Calculated properties

Q: What does PBEsol give for ordered K$_{0.5}$Li$_{0.5}$F (C2/m) (remark: doubtful: the cell and its end members may not have kept one structure)?
A: The mixing enthalpy with respect to Fm$\bar{3}$m KF and Fm$\bar{3}$m LiF is 92.82 meV per atom.

Q: What does HSEsol give for K$_2$LiF$_3$ (C2/c) (remark: doubtful: it includes the strain energy of another functional's geometry)?
A: The mixing enthalpy with respect to Fm$\bar{3}$m KF and Fm$\bar{3}$m LiF is 117.0 meV per atom.

Task: estimate the r2SCAN result for KLi5F6 (C2/m) (remark: doubtful: the cell and its end members may not have kept one structure).
Answer: mixing enthalpy with respect to Fm$\bar{3}$m KF and Fm$\bar{3}$m LiF 121.3 meV per atom